DFT results

Rh$_5$TiMg$_4$ (space group #123); r²SCAN; calculated E$_g$: 0.00 eV